DFT results

Q: What does DFT-HSE06 give for the (11-20) surface of GaSb (R-3m) (8.7 Å film)?
A: The calculated smallest direct gap is 1.210 eV.
Measurements on bulk GaSb (cubic, F-43m) find a band gap of 0.7 eV (300 K).